{"formula": "FeSnSi", "sg": "I4/mmm", "xc": "r²SCAN", "magnetic moment per atom [μB per atom]": 0.38}
{"formula": "SbCoF6", "sg": "R-3, No. 148", "xc": "r²SCAN", "magnetic moment per atom [μB per atom]": 0.36}
{"formula": "Co3Cr2VTa6", "sg": "Immm, No. 71", "xc": "r²SCAN", "remark": "doubtful", "magnetic moment per atom [μB per atom]": 0.20}
{"formula": "BaCoSO", "sg": "P21/m", "xc": "GGA-PBEsol", "magnetic moment per atom [μB per atom]": 0.00}
{"formula": "TlFe6Ge", "sg": "P4/mmm, No. 123", "xc": "AM05", "magnetic moment per atom [μB per atom]": 1.73}
{"formula": "Ag5Rh", "sg": "P4/mmm, No. 123", "xc": "r²SCAN", "magnetic moment per atom [μB per atom]": 0.14}
{"formula": "ZrCo2Sc", "sg": "Fm-3m, No. 225", "xc": "v2-sregTM", "magnetic moment per atom [μB per atom]": 0.30}
{"formula": "Co3ScB", "sg": "Pm-3m, No. 221", "xc": "r²SCAN", "magnetic moment per atom [μB per atom]": 0.22}
{"formula": "InZn3LaEu", "sg": "P3m1, No. 156", "xc": "PBEsol+SOC", "magnetic moment per atom [μB per atom]": 1.19}
{"formula": "AgCoEr", "sg": "Imma, No. 74", "xc": "HSE12", "magnetic moment per atom [μB per atom]": 1.65}
{"formula": "GdBa2SbO6 double perovskite", "xc": "PBE0", "magnetic moment per atom [μB per atom]": 0.70}
{"formula": "Pd8CuCo", "sg": "Cmmm, No. 65", "xc": "HSEsol", "magnetic moment per atom [μB per atom]": 0.47}
{"formula": "NiNb", "sg": "P4/mmm, No. 123", "case": "same cell size and shape as NbPt", "xc": "mBEEF", "magnetic moment per atom [μB per atom]": 0.14}
{"formula": "FeLaSr2O6", "sg": "Fm-3m, No. 225", "xc": "BLYP", "remark": "not the ground state", "magnetic moment per atom [μB per atom]": 0.30}
{"formula": "RuLiF6", "sg": "P312, No. 149", "case": "(0001) biaxial strain, ε∥ = +2.4%, ε⊥ = 0", "xc": "LDA", "magnetic moment per atom [μB per atom]": 0.38}
{"formula": "infinite-layer FeCaO2", "sg": "P4/mmm, No. 123", "xc": "GGA-PBEsol", "magnetic moment per atom [μB per atom]": 0.70}